First-principles data

Calculations on CdCoGa2Sr (P4/mmm) with r²SCAN yield a ΔH_f of -0.24 eV per atom.
Calculations on AgCNO (Pm) with LDA yield a ΔH_f of 0.32 eV per atom.
Calculations on Cu2HfMnS4 (Fmm2) with PBEsol yield a ΔH_f of -0.74 eV per atom.
Calculations on Cu2Ta (Fd-3m) with LDA (remark: doubtful: it includes the strain energy of another functional's geometry) yield a ΔH_f of 0.14 eV per atom.